Calculated properties

Crystal  Case  Theory  Remark  min. nonbonded d(C···Hf), C in adsorbate, Hf in surface [Å]  Maximum change in C–C bond length upon adsorption [Å]  Largest change in Ru-C bond length on adsorption [Å]
Ru(EtCp)2 adsorbed on fluorinated monoclinic HfO2(-111), with 18.3 F per nm²  molecularly adsorbed at 0.76 per nm²  r²SCAN+rVV10  the surface is metastable, as it has a lower form; a bond of the surface opens  3.52  0.013  -0.013